DFT results

Ir6Zn3Al2Ga (space group Cmmm)
functional: r²SCAN
electronic density of states near the Fermi level (within about 0.4 eV): 0.250 states/eV per atom
Hill shear modulus: 117.9 GPa
VRH-averaged elastic modulus E: 304.2 GPa
mixing energy relative to Ir2ZnAl and Ir2ZnGa in the P4/mmm structure: 0.536 meV/atom
Poisson's ratio (Voigt–Reuss–Hill average): 0.290
aggregate compressional wave velocity VP: 5.139 km/s

TiMnPtAl (space group F-43m)
functional: TASK
directional harmonic mean hole mass ⟨1/mh*⟩⁻¹: 0.459 m0

Sc3AlAs4S16 (space group No. 82)
functional: HSE
calculated E_gap: 2.4 eV

LaCoN3 (space group P-1), (100) surface, 12.1 Å film
functional: HSE
calculated lowest direct band-gap energy E_dir: 1.670 eV